K$_2$Cu$_2$HfTe$_4$ in C222 was studied in r²SCAN+rVV10, where its mean K Bader volume equals 22.5 Å3, its mean Cu Bader volume equals 16.9 Å3, its mean Hf Bader volume equals 16.2 Å3 and its mean Te Bader volume equals 43.1 Å3.
Within r²SCAN+rVV10, Na$_2$ZrSb$_2$Se$_6$ in C2/m is found to have a ΔE(VB1–VB2) of 1.04 eV.
USr2S4 in Pbam was studied in r²SCAN+rVV10, where its ΔE$_f$ equals -2.2 eV/atom.
BaSrHgSn in F-43m was studied in DFT (r2SCAN), where its E$_{hull}$ equals 6 meV atom⁻¹, its energy of cohesion equals 2.63 eV/atom, its mass density equals 6.42 g/cm³ and its formation energy per atom including spin-orbit coupling equals -0.751 eV/atom.
Within r²SCAN+U+rVV10, RbZnCrCl$_6$ in P312 is found to have a magnetic moment per atom of 0.3 Bohr magnetons per atom.
Within hybrid DFT (HSE06), CsBa$_2$Co$_2$F$_{11}$ in I-4m2 is found to have a largest absolute integrated magnetization in any Co atomic sphere of 3.19 μ_B and a largest absolute integrated magnetization in any F atomic sphere of 0.11 μ_B.
Within DFT (r2SCAN), Ho$_3$Cu$_3$Sb$_4$ in I-43d is found to have a Sb 5p orbital occupancy per atom of 3.8 and a normalized first moment of the occupied Sb 5p projected density of states about the VBM of -2.94 eV.
Within DFT (r2SCAN), CaY$_2$In$_9$ in P4/mmm is found to have a 400–700 nm absorption cross section per volume of a sphere in water in the small-particle limit of 13 μm²/μm³ and a 700–1350 nm absorption cross section per volume of a sphere in water in the small-particle limit of 2.9 μm²/μm³.
Within r²SCAN+rVV10 shifted to the HSE06 gap, Tl$_2$NpSnS$_4$ in P2/m is found to have a n (λ = 589 nm, E at 47° to c) of 3.21, an index of refraction at 30° to the a-axis for a wavelength of 589 nm of 3.29 and a refractive index along the b axis at 589 nm of 3.34.
BaAu2Si2 in P4/nmm was studied in DFT (r2SCAN), where its plasma energy equals 4.99 eV, its RMS Fermi velocity equals 6.95 ×10⁵ m/s, its ρλ equals 14.4 ×10⁻¹⁶ Ω m², its ω$_p$,min equals 3.49 eV, its max. plasma freq. equals 5.59 eV and its ρλ product along the best axis equals 11.5 ×10⁻¹⁶ Ω m².
Within r²SCAN+SOC, MgTe3O8 in C2/c is found to have a SOC-induced valence-band spin splitting of 0.00 meV, a valence-band spin-splitting constant of 0.00 eV Å, a spin-orbit-induced spin splitting in the conduction band of 0.00 meV and a spin-splitting coefficient α for conduction electrons of 0.00 eV Å.
NaTlNpCl5 in C2/c was studied in r²SCAN+rVV10, where its J$_s$ equals 0.19 T.